Calculated properties

According to r2SCAN, Hf2Zr2Hg2C3 (P-3m1) has a net magnetization of 0.00 μ_B/atom. According to r2SCAN, with faces that a learned potential relaxed and DFT didn't, RbY₃(CN₂)₅ (Pnna) has a formation energy of a 5 nm nanoparticle from MLIP-relaxed slabs (no DFT relaxation) of -0.791 eV per atom. According to r2SCAN, the (0001) Zr₃C₂Sb₂ surface (R-3m) has a specific surface energy of 0.05 J m-2. At the r2SCAN level, Ni5Pt2Ge (Immm) shows a heat of formation of -0.15 eV per atom.